Simulation summary

Compound, Symmetry, Theory, Result
orthorhombic MgZnSe2, Pmn21, r²SCAN+rVV10 and r²SCAN, elastic constant (C44) 19.0 GPa; elastic constant (C55) 19.1 GPa; elastic constant (C66) 19.4 GPa
rhombohedral NH4Be2(BO3)F2, R3, r²SCAN+rVV10 and r²SCAN, elastic constant (C15) 1.1 GPa
ScNbIr2Sb2, Pmn21, DFT-r2SCAN, elastic constant (C44) 78.8 GPa; elastic constant (C55) 77.5 GPa; elastic constant (C66) 66.5 GPa
half-Heusler LiCdAs, F-43m, DFT-r2SCAN, elastic constant (C11) 92.0 GPa; elastic constant (C12) 32.9 GPa; elastic constant (C44) 37.1 GPa
orthorhombic Ba2MgAsP, Cmc21, r²SCAN+rVV10 and r²SCAN, elastic constant (C11) 81.9 GPa; elastic constant (C12) 22.5 GPa; elastic constant (C13) 26.5 GPa; elastic constant (C22) 62.2 GPa; elastic constant (C23) 29.5 GPa; elastic constant (C33) 64.3 GPa
monoclinic InAl2As3, Cc, r²SCAN+rVV10 and r²SCAN, elastic constant (C11) 131 GPa; elastic constant (C12) 46.2 GPa; elastic constant (C13) 37.6 GPa; elastic constant (C22) 131 GPa; elastic constant (C23) 37.6 GPa; elastic constant (C33) 139 GPa
orthorhombic In2Se3, Imm2, r²SCAN+rVV10 and r²SCAN, elastic constant (C11) 68.9 GPa; elastic constant (C12) 8.1 GPa; elastic constant (C13) 20.4 GPa; elastic constant (C22) 55.0 GPa; elastic constant (C23) 23.2 GPa; elastic constant (C33) 36.9 GPa
orthorhombic Al2O3, Pna21, DFT-r2SCAN, elastic constant (C11) 418 GPa; elastic constant (C12) 163 GPa; elastic constant (C13) 129 GPa; elastic constant (C22) 372 GPa; elastic constant (C23) 132 GPa; elastic constant (C33) 378 GPa
tetragonal BiGaO2S, P4mm, DFT-r2SCAN, elastic constant (C11) 185 GPa; elastic constant (C12) 122 GPa; elastic constant (C13) 62.0 GPa; elastic constant (C33) 145 GPa; elastic constant (C44) 30.0 GPa; elastic constant (C66) 106 GPa
monoclinic Cu2Ga2TeS3, C2, DFT-r2SCAN, elastic constant (C46) -0.3 GPa
alpha-LiNH2, I-4, DFT-r2SCAN, elastic constant (C11) 50.1 GPa; elastic constant (C12) 14.1 GPa; elastic constant (C13) 19.8 GPa; elastic constant (C33) 50.7 GPa; elastic constant (C44) 14.6 GPa; elastic constant (C66) 22.1 GPa
gallosilicate sodalite Na4Ga3Si3O12Cl, -, DFT-r2SCAN, elastic constant (C11) 85.6 GPa; elastic constant (C12) 47.6 GPa; elastic constant (C44) 30.0 GPa
cubic Au3TaTe4, P-43m, r²SCAN+rVV10 and r²SCAN, elastic constant (C11) 57.0 GPa; elastic constant (C12) 20.1 GPa; elastic constant (C44) 17.2 GPa
YAl7N8, Cm, DFT-r2SCAN, elastic constant (C46) 10.8 GPa
Fe2Se3S, Pm, DFT-r2SCAN, elastic constant (C46) -0.9 GPa
Gd2WO6, P212121, r²SCAN and HSE06, elastic constant (C11) 233 GPa; elastic constant (C12) 103 GPa; elastic constant (C13) 109 GPa; elastic constant (C22) 228 GPa; elastic constant (C23) 93.3 GPa; elastic constant (C33) 213 GPa
KLaSiSe4, P21, r²SCAN+rVV10 and r²SCAN, elastic constant (C44) 10.8 GPa; elastic constant (C55) 13.8 GPa; elastic constant (C66) 12.9 GPa; elastic constant (C15) -9.4 GPa; elastic constant (C25) 1.0 GPa; elastic constant (C35) 1.8 GPa
orthorhombic Al5P3S3, Pmm2, DFT-r2SCAN, elastic constant (C44) 34.9 GPa; elastic constant (C55) 48.9 GPa; elastic constant (C66) 16.6 GPa
Tl3VSe4, I-43m, r²SCAN+rVV10 and r²SCAN, elastic constant (C11) 52.5 GPa; elastic constant (C12) 15.5 GPa; elastic constant (C44) 5.0 GPa
monoclinic AuGeP, C2, DFT-r2SCAN, elastic constant (C11) 101 GPa; elastic constant (C12) 59.6 GPa; elastic constant (C13) 79.2 GPa; elastic constant (C22) 237 GPa; elastic constant (C23) 70.9 GPa; elastic constant (C33) 174 GPa
AgGaTeS, Cc, r²SCAN+rVV10 and r²SCAN, elastic constant (C11) 84.0 GPa; elastic constant (C12) 40.1 GPa; elastic constant (C13) 49.8 GPa; elastic constant (C22) 87.1 GPa; elastic constant (C23) 52.8 GPa; elastic constant (C33) 68.4 GPa
monoclinic CdBeTe2, Cm, r²SCAN+rVV10 and r²SCAN, elastic constant (C44) 26.8 GPa; elastic constant (C55) 24.7 GPa; elastic constant (C66) 17.7 GPa; elastic constant (C15) 1.7 GPa; elastic constant (C25) 5.1 GPa; elastic constant (C35) -8.0 GPa
K4Al3Si3O12Cl sodalite, -, DFT-r2SCAN, elastic constant (C11) 117 GPa; elastic constant (C12) 61.5 GPa; elastic constant (C44) 41.5 GPa
trigonal Nb3TeI7, P3m1, r²SCAN+rVV10 and r²SCAN, elastic constant (C11) 89.2 GPa; elastic constant (C12) 23.5 GPa; elastic constant (C13) 8.1 GPa; elastic constant (C33) 32.2 GPa; elastic constant (C44) 8.5 GPa; elastic constant (C14) 1.5 GPa
rhombohedral Cd4ZnSe5, R3m, r²SCAN+rVV10 and r²SCAN, elastic constant (C11) 80.2 GPa; elastic constant (C12) 43.4 GPa; elastic constant (C13) 40.9 GPa; elastic constant (C33) 93.1 GPa; elastic constant (C44) 13.4 GPa; elastic constant (C14) -6.5 GPa
hexagonal Gd3MgAlS7, P63, r²SCAN and HSE06, elastic constant (C11) 112 GPa; elastic constant (C12) 32.0 GPa; elastic constant (C13) 42.9 GPa; elastic constant (C33) 99.3 GPa; elastic constant (C44) 42.4 GPa
Ga5As3Se3, Pmm2, r²SCAN+rVV10 and r²SCAN, elastic constant (C44) 35.6 GPa; elastic constant (C55) 44.0 GPa; elastic constant (C66) 15.3 GPa
BIBO (BiB3O6), -, DFT-r2SCAN, elastic constant (C46) -7.7 GPa
orthorhombic Zn3MoN4, Pmn21, DFT-r2SCAN, elastic constant (C11) 252 GPa; elastic constant (C12) 124 GPa; elastic constant (C13) 107 GPa; elastic constant (C22) 249 GPa; elastic constant (C23) 106 GPa; elastic constant (C33) 273 GPa
monoclinic KPrGeSe4, P21, r²SCAN+rVV10 and r²SCAN, elastic constant (C46) 0.2 GPa
orthorhombic Cd2ZnS3, Imm2, DFT-r2SCAN, elastic constant (C11) 98.3 GPa; elastic constant (C12) 37.3 GPa; elastic constant (C13) 56.4 GPa; elastic constant (C22) 104 GPa; elastic constant (C23) 59.1 GPa; elastic constant (C33) 84.2 GPa
GeSiS4, I-4, DFT-r2SCAN, elastic constant (C16) -0.1 GPa